compound  symmetry  case  method  remark  result  lab value
Nb₂O₅  C2/m  -  LDA  -  calculated smallest direct gap 2.704 eV  Nb2O5 (orthorhombic, Pbam): band gap = 3.5 eV
ZnIn₂Se₄  P4̄2m  -  PBEsol  -  elastic Debye temperature 214.0 K  -
MgZn₂S₂Se  P3m1  -  r2SCAN  -  density 3.821 g/cm³; mean distance to the nearest neighbour 2.381 Å; lattice constant a 3.938 Å; lattice constant c 9.648 Å; mean distance from the Mg site to its 4 nearest neighbours 2.427 Å  -
TiTaSi3C5  P3m1  -  PBEsol  without LO-TO splitting  highest zone-center phonon frequency 792 cm-1  -
Y6SbO12  R-3  -  HSE06  without LO-TO splitting  highest zone-center phonon frequency 702 cm-1  -
Zr₃Nb₃Ir₂  Pmm2  using the Ti₃Nb₃Ir₂ cell parameters  optB88-vdW  -  density of states within about 0.2 eV of the Fermi level 0.759 states/eV per atom  -
InGa₃N₃Sb  Pm  -  r2SCAN+rVV10  doubtful: it includes the strain energy of another functional's geometry  formation energy -0.10 eV/atom  -
ScAgCuCd  F4̄3m  using the ScAgCuIn cell parameters  vdW-DF-cx  -  density of states within about 0.2 eV of the Fermi level 0.643 states/eV per atom; mean Fermi velocity 5.012 10⁵ m/s  -
SrMgS2O8  R-3  +3% biaxial strain in the (0001) plane, other dimensions held  HISS  -  calculated smallest direct gap 9.013 eV; energy relative to the unstrained cell 9.856 meV/atom; mean in-plane stress, positive in tension 4.122 GPa  -
2H-Si₀.₅Ge₀.₅  -  (0001) plane strained biaxially by +1.2%  Tersoff (force field)  -  energy relative to the unstrained cell 3.766 meV/atom; mean in-plane stress, positive in tension 2.322 GPa  -
Ti₅VNiPd  Pmm2  (100) plane strained biaxially by +3%  r2SCAN  -  calculated band gap 0.00 eV  -
CuF₃  P6₃22  (101̄0) plane strained biaxially by -1%  PBEsol  -  energy relative to the unstrained cell 1.004 meV/atom; mean in-plane stress, positive in tension -1.500 GPa  -
MoRu  Pmma  -  MACE-MPA-0 (machine-learned potential)  without LO-TO splitting  highest zone-center phonon frequency 146 cm-1  -
CaIrGaAl  R3m  -  HSE06  -  calculated band gap 0.00 eV  -
K4Cu4Se3S  Imm2  -  HSE06  -  density 3.915 g/cm³; mean distance to the nearest neighbour 2.694 Å; lattice constant a 4.150 Å; lattice constant b 19.30 Å; lattice constant c 7.195 Å; mean distance from Se to its 3 nearest neighbours 2.421 Å  -
HfV₂O₄  Imma  -  HSE06  -  volume 10.4 Å³/atom  -